| Compound | Space group | Theory | Remark | ΔE_f [eV atom⁻¹] |
|---|---|---|---|---|
| rhombohedral MgIn2PbCl6 | R3 | DFT-HSE06 | - | -1.3 |
| NaBaLaWO6 | F-43m | DFT-HSE06 | - | -2.7 |
| MgLaCuP2 | P3m1 | PET-MAD-S 1.6+D3(BJ) (machine-learned potential) | - | -1.1 |
| monoclinic InGa2AlSb4 | C2/m | r²SCAN+SOC | - | 0.1 |
| Ti4AuAsN2 | P-6m2 | DFT (LDA) | - | -1.5 |
| InGa5ScN7 | R3m | DFT-PBEsol | - | -0.6 |
| monoclinic BiAsTe2S | P2/m | revTPSS | doubtful: it includes the strain energy of another functional's geometry | -0.2 |
| orthorhombic Al3As2Sb | Cmc2_1 | DFT-PBEsol | - | -0.3 |
| orthorhombic Ga2Al2PAs3 | Pmm2 | PET-MAD-S 1.6 (machine-learned potential) | - | -0.5 |
| orthorhombic Ti2TaGe2Si4 | C222 | revTPSS | - | -0.6 |
| rhombohedral ordered Ga0.2Al0.8N | R3m | DFT-PBEsol | - | -1.3 |
| tetragonal Ca6MgCd3In2 | I4mm | DFT-r2SCAN | - | -0.4 |